Calculated properties

MgCuN [P42/mmc] / r2SCAN (remark: doubtful) / formation energy -0.37 eV atom⁻¹
LiGaO₂ [I4̄2d] / SevenNet-0 (machine-learned potential) / formation energy -2.05 eV atom⁻¹
InN [F-43m] / PBE0 / computed band gap 1.09 eV; vs expt.: band gap = 0.61 eV (zincblende, direct)
CdZn₅S₄Se₂ [P3m1], +1.12% shear strain between [11-20] and [1-100] / r2SCAN+D4 / computed min. direct gap 1.321 eV
Ga₄Sb₃P [P4̄3m] / r2SCAN / wavenumber of the lowest-lying optical phonon at the Brillouin zone centre (negative if imaginary) 64.20 cm⁻¹
Sr6ZrO8 [Fm-3m], +3% uniaxial strain along [111] / MACE-MPA-0 (machine-learned potential) / cell volume per atom 18.1 Å^3/atom
Zn₃SnSeTe₃ [P4/mmm] / HSE06 (remark: without LO-TO splitting) / highest-frequency Γ mode without LO–TO splitting 168 cm⁻¹
InAlBP₃ [P3m1] / MACE-MPA-0 (machine-learned potential) / arithmetic mean of the Voigt and Reuss shear moduli 31.45 GPa / Hill-averaged Young's modulus 83.98 GPa / C11 121.3 GPa / C12 59.32 GPa / C13 56.77 GPa / C33 187.6 GPa
TiNb3C3 [R3m] / HSE12s / D(E) averaged from about 0.2 eV below to about 0.2 eV above EF 0.508 states/eV per atom
Cu₂SiSe₃ [Imm2] / r2SCAN+D3(BJ)+SOC / cell volume per atom 20.3 Å^3/atom
Ti₆ZrMoC₄ [R3m] / r2SCAN / formation energy -0.69 eV atom⁻¹
Mg₄Hg₃S₆Se [R3m], at 1 GPa / vdW-DF3-opt1 / computed band gap 0.15 eV